First-principles data

Crystal; Symmetry; System; Method; Remark; Result
HexSH adsorbed on bare Mo(110); -; coverage 0.89 per nm², intact; vdW-DF2; "the same calculation in r2SCAN+rVV10 missed its lab check; at best metastable, as a reacted form is lower in r2SCAN+rVV10"; adsorption energy, negative when adsorption is favourable -1.26 eV
isolated neutral C–Ti atom pair; -; minimum-energy electronic state among those found; scalar-relativistic r2SCAN; -; "E(HOMO) at a distance of 0.1 Å -2.28 eV; E(HOMO) at a distance of 0.125 Å -4.48 eV; E(HOMO) at a distance of 0.15 Å -4.56 eV; E(HOMO) at a distance of 0.2 Å -4.66 eV; E(HOMO) at a distance of 0.25 Å -4.69 eV; E(HOMO) at a distance of 0.3 Å -4.69 eV"
the reaction Pt(acac)* → Pt* + acac* on Si-terminated PtSi(011) (axes b < a < c); -; acac: acetylacetonate; rev-vdW-DF2; this method missed its lab check; forward barrier E_a,fwd, referenced to the adsorbed reactant 0.53 eV
cyclopentadienyl on the Co(0001) surface; -; 0.85 nm² of surface per periodic cell; rev-vdW-DF2; not checked against measurements; "E_form per adsorbate (mean, 1.2 nm⁻², reference states CH₄(g), H₂(g)) 4.25 eV; E_form per adsorbate (mean, 2.4 nm⁻², reference states CH₄(g), H₂(g)) 4.44 eV; E_form per adsorbate (mean, 3.5 nm⁻², reference states CH₄(g), H₂(g)) 4.70 eV"
monoclinic IGZO; P2/m; Mg–O complex (Mg_Zn–Oᵢ), Ga and Zn ordered in rows, charge +1, spin 1/2, about Cs symmetry, nucleus: In with 6 O at 2.08 to 2.24 Å, 2.23 Å from the atom with the most spin, mean of 2 alike; HSE; the isotropic part lacks core polarization; "principal ¹¹⁵In hyperfine coupling constant of smallest magnitude -25.0 MHz; A(¹¹⁵In) principal value (second largest in magnitude) -25.3 MHz; largest-magnitude principal component of the indium-115 hyperfine interaction -27.4 MHz"
bixbyite yttria; -; F–H complex (F_O–Hᵢ), most favourable atomic arrangement for each defect charge; r²SCAN; "the pair may not be bound; not checked against measurements"; "transition level ε(2+/0) measured from the VBM 2.33 eV; pressure coefficient of the energy separation from the VBM up to the (+2/0) level -3 meV/GPa; d(E_C − E_T)/dp, +2/0 level 30 meV/GPa"
amorphous oxide with a metal composition of In:Ga:Zn = 10:1:1; -; O atom (neighbours In at 2.07 Å (which has 5 O), In at 2.14 Å (6 O), In at 2.15 Å (5 O), In at 2.19 Å (6 O)), quenched structure 1, no defects, broadening of 1 eV, energy axis shifted so the ZnO peak matches experiment; r2SCAN with half a core hole; "not checked against measurements; a learned potential made the glass"; "X-ray absorption cross-section σ at O K-edge peak 1 of 4 1.05 Mb; O K-edge absorption cross section at the 2nd of 4 peaks 0.74 Mb; peak absorption cross section σ_peak at the oxygen K edge (3rd peak out of 4) 0.90 Mb; O K-edge absorption cross section at the 4th of 4 peaks 0.82 Mb"
m-zirconium dioxide; -; interstitial Zr (Zrᵢ), charge +3, spin 1/2, about C1 symmetry, nucleus: Zr with 7 O at 2.01 to 2.36 Å and 1 Zr at 2.57 Å, 2.57 Å from the atom with the most spin; DD-PBE0 on HSE06 geometries; "hardly checked against measurements for such a metal; much of the isotropic part may be the PAW potential's error; the isotropic part is numerically unsure by about 3 MHz; the orbital term is left out, and may be large; the isotropic part lacks core polarization"; ⁹¹Zr isotropic hyperfine coupling constant 32.0 MHz
Al(CH₃)BrCl* -> Al(CH₃)Br* + Cl* on γ-TiAl(110) with Al termination; -; -; harmonic transition-state theory on r2SCAN+rVV10//rev-vdW-DF2; "the same calculation in rev-vdW-DF2 missed its lab check on barriers; the slab's lower magnetic state isn't used"; "log10(k_f/s⁻¹) at 200 °C 10.1; log10(k_f/s⁻¹) at 300 °C 10.5; log10(k_f/s⁻¹) at 400 °C 10.9; log10 of the reverse reaction rate per site in s⁻¹ at unit coverages and 300 °C 12.0; reactive sticking coefficient at 300 °C (log10) 0.0"
H/Si₀.₅Ge₀.₅(100)-(2×1) with two H per dimer (one on each atom); -; band of the Si-H stretch of SiH bonded to three Ge (one mode per cell) at the reacting site before the step Si-H* + SiMe3(NMe2) → Si-SiMe3* + HNMe2, cell covering 1.2 square nanometres; rev-vdW-DF2; one random arrangement of the alloy; harmonic normal-mode frequency 2080 cm⁻¹
OH-terminated amorphous HfO₂ (6.7 OH nm⁻²); -; full inhibitor layer of 1,2,4-triazole (bound by triazole + OH* → C2H2N3* + H2O), in-plane cell area 1.19 nm², areal density of 4.2 molecules/nm²; ωB97M-V//r2SCAN+rVV10; "r2SCAN+rVV10 missed its lab check on layers' densities and losses; one patch of a glass that a learned potential made"; "average energy change of the reaction per molecule -0.43 eV; reaction energy for refilling the vacancy left by the most weakly bound molecule -0.23 eV"
β-gallium(III) oxide; C2/m; Fe interstitial defect (Feᵢ); r2SCAN with HSE06 band edges; "a lower state may be missing; less sure for a partly filled d or f shell; an unsure finite-size correction; the host's gap may be too narrow"; "transition level ε(3+/2+) measured from the VBM 2.24 eV; transition level ε(3+/2+) measured down from the CBM 1.95 eV"
(11-20) 180° domain wall in wurtzite Al₀.₅₈₃Mg₀.₂₀₈Zr₀.₂₀₈N; -; armchair 180° wall, one random site decoration, 240 sites; r2SCAN+rVV10; not checked against measurements; "domain wall energy per unit area 221 mJ/m²; mean barrier for uniform one-step translation of the domain wall without kinks or nuclei 155 mJ/m²"
Ti–O bond cleavage in Ti(OH)₂F-OTi(OH)₃ (a cluster model of TiO₂) by H₂O₂ in aqueous solution with the reagent's O–O bond left intact; -; 3 added explicit waters, c(etchant) = 1 mol/L, via initial addition of the new group to the metal; r2SCAN-D4/SMD//B3LYP-D4; "this method missed its lab check; includes the metal's uptake of water; the metal may hold too few waters; forms with a further bridge, which can be much lower, were left out"; "ΔG‡ of TS4 (H transfer) measured from the separated reactants at 25 °C -31.8 kJ/mol; Gibbs energy of the fourth intermediate relative to the separated reactants (with the bond whole and a new group other than water on the metal, 25 °C) -53.7 kJ/mol; Gibbs energy at 25 °C of the fifth transition state, in which the titanium–oxygen bond breaks, measured from the separate reactants -26.9 kJ/mol; Gibbs free energy change from the separated reactants to the product complex at 25 °C -36.7 kJ/mol"
HBr adsorbed on an amorphous Si₃N₄ surface carrying 4.3 NH₂ and 4.3 NH groups per nm²; -; molecular adsorption, coverage 0.86 nm⁻²; RPBE-D3//r2SCAN+rVV10; "not checked against measurements; one small patch, and a learned potential made the glass; the surface is metastable, as it has a lower form; at best metastable, as a reacted form is lower in r2SCAN+rVV10"; adsorption energy, negative when adsorption is favourable -0.35 eV
gas-phase dissociative ionization e⁻ + BCl(NMe2) → BCl + NMe2⁺ + 2 e⁻; -; -; B2GP-PLYP-D3(BJ)//ωB97X-D3(BJ); "not checked against measurements; a ground state's spin is unsure; the ion is taken intact, though it has a lower isomer"; minimum energy thermochemically required for the reaction at 0 K 12.60 eV